Calculations on a (110) slab of AlLiTe2 (I-42d) with r2SCAN+rVV10 yield a χ (semilocal DFT) of 3.32 eV and a semilocal ionization energy of 5.86 eV.